ScTiC2 [I41/amd]; r2SCAN; formation energy per atom -0.6 eV per atom
Sc2TaS6 [P-31m]; r2SCAN+D4; formation energy per atom -1.6 eV per atom
CdZnBe3S5 [P21]; r2SCAN+rVV10; formation energy per atom -1.1 eV per atom
K2NaLa2V3O12 [C2/c]; r2SCAN; formation energy per atom -2.9 eV per atom
SrLaSiO3N [Pnma]; r2SCAN; formation energy per atom -2.9 eV per atom
TiWS [P4/nmm], no spin; vdW-DF3-opt2; formation energy per atom -0.9 eV per atom
LiGdZn6Ni8(CN)32 [P222]; r2SCAN; formation energy per atom 0.1 eV per atom
Pd9Au2Hg2InSb2 [Amm2]; r2SCAN; formation energy per atom -0.3 eV per atom
KAlTaO3F3 [Ima2]; r2SCAN; formation energy per atom -3.4 eV per atom
In3GaP4 [P-4m2]; r2SCAN+rVV10; formation energy per atom -0.4 eV per atom
KMnS2 [P-1]; r2SCAN; formation energy per atom -1.1 eV per atom
Sr3Rh2O9 [R-3c]; r2SCAN; formation energy per atom -1.8 eV per atom
KNa7(C2O4)4 [P1]; r2SCAN+rVV10; formation energy per atom -1.7 eV per atom
Be3AlN3 [P-31m]; r2SCAN; formation energy per atom -1.2 eV per atom
InGeSiAs [Cc]; r2SCAN; formation energy per atom -0.1 eV per atom
Li2PbTeO6 [P312]; r2SCAN+rVV10; formation energy per atom -1.5 eV per atom
Zr8RuRh3Cu4Sn8 [P-4]; r2SCAN; formation energy per atom -0.7 eV per atom
Pr4Ru3Rh12Hg9B8 [C2/m]; r2SCAN; formation energy per atom -0.5 eV per atom
CdAl2SnAs4 [I-4]; r2SCAN; formation energy per atom -0.4 eV per atom
CaSnF6 [Fm-3m]; r2SCAN; formation energy per atom -3.3 eV per atom
KThIr3Si3 [P4/nmm]; r2SCAN+rVV10; formation energy per atom -0.9 eV per atom
Ti3PtCuAl10 [P4/mmm]; r2SCAN; formation energy per atom -0.5 eV per atom
Ba2RuGe3 [P-62m]; r2SCAN; formation energy per atom -0.4 eV per atom
Mg8AlV15O32 [R-3m]; r2SCAN+U; formation energy per atom -2.7 eV per atom